Computed values

compound  space group  case  functional  remark  result  measured
monoclinic Hf₆PtC₄Cl₃  C2/m, no. 12  (001) surface plane  the study of adsorption in HSE06 (starting from r²SCAN's structures)  -  Ead of H using HSE06 0.60 eV  -
trigonal Ti₂NbN₄  P3̄m1, no. 164  -  r2SCAN  -  bulk modulus 288 GPa  -
Li3Cu4O8  P-1  -  r2SCAN  the magnetic order is undecided  maximum local moment m_max 0.23 Bohr magnetons; volume magnetization μ0M 0.08 T; modulus of the electron spin polarization P(EF) 100 %; energy of the lowest non-ferromagnetic order relative to the ferromagnetic state 2 meV per magnetic atom  -
monoclinic FeAl₁₂Mo₁₁O₃₆  Cm, no. 8  -  r²SCAN+U  -  bulk modulus 134 GPa  -
orthorhombic BaAc₂O₄  Pnma, no. 62  -  r2SCAN  -  ΔHf -3.35 eV per atom  -
triclinic Mo₃(P₂O₇)₂  P1̄, no. 2  -  r2SCAN  -  shear modulus 39 GPa; Young's modulus of elasticity 103 GPa  -
B5O3N3  P-62m  (0001) surface  r2SCAN  -  E_surf 0.06 J/m^2  -
rhombohedral tellurium trioxide  R3̄c, no. 167  -  r2SCAN  -  bulk modulus 112 GPa  -
trigonal Sr₃AlHfTaO₉  P3c1, no. 158  (011̄3) surface plane  r2SCAN  -  E_surf 1.36 J/m^2  -
orthorhombic nickel monoboride  Pnma, no. 62  -  r2SCAN  -  ρ 7.28 g cm⁻³; energy above the convex hull of competing phases 9 meV per atom; cohesive energy 5.63 eV per atom; total DOS at the Fermi energy 0.36 per eV per atom  NiB (CrB type, Cmcm): density 7.13 g/cm³
Pb2(BF4)F3  R-3m  -  r²SCAN+rVV10  -  net spin moment 0.00 μ_B/atom  -
tetragonal BaIrGe₃  I4mm, no. 107  neutral missing barium atom (V_Ba)  r²SCAN with the RPA's correction  -  RPA-corrected E_f(V_Ba) 4.41 eV  -
tetragonal Cs₂Gd₅Au₂As₅  I4/mmm, no. 139  (001) surface plane  r2SCAN  -  E_surf 0.06 J/m^2  -
monoclinic ZnInAlO₄  P2/m, no. 10  -  HSE06  -  calculated E_gap 3.51 eV  -
cubic CdSc₂Te₄  Fd3̄m, no. 227  -  HSE06  -  calculated min. direct gap 0.52 eV  -
rhombohedral Si₂O₃Cl₂  R3̄, no. 148  -  derived from a search for surface states (r²SCAN+rVV10)  a learned potential puts a cut that couldn't be used 0.31 J/m² lower  surface band gap as a percentage of the bulk gap at the semi-local level 36 %  -
orthorhombic calcium strontium orthosilicate  Pnma, no. 62  -  HSE06  -  ΔHf -3.15 eV per atom  -
tetragonal germanium  P4₂/ncm, no. 138  -  r²SCAN+rVV10  -  net spin moment 0.00 μ_B/atom  -
hexagonal RbAl₆Si₂F₂₇  P6₃/mmc, no. 194  -  r2SCAN  -  V/N 15.0 Å^3/atom  -
CaCd3Sb4O14  R-3m  -  r²SCAN+rVV10  -  V/N 12.4 Å^3/atom  -
rhombohedral potassium nitrate  R3̄c, no. 167  (101̄4) surface plane  r²SCAN+rVV10  -  E_surf 0.07 J/m^2  -
tetragonal Y₂MnRh₅B₂  P4/mbm, no. 127  (100) surface plane  r2SCAN  -  E_surf 2.10 J/m^2  -
monoclinic Ca₂Zr₄C₃O₃  P2₁/m, no. 11  -  r2SCAN  -  ΔHf -2.06 eV per atom  -
rhombohedral Hg₄Zr₁₁N₁₀  R3̄m, no. 166  -  r2SCAN  -  elongation of the Wulff shape 1; ECS flatness 3.13; largest {hkl} Wulff area fraction 62 %; weighted surface energy of the Wulff shape 0.98 J/m^2; E_f of a 5 nm nanoparticle -1.416 eV per atom  -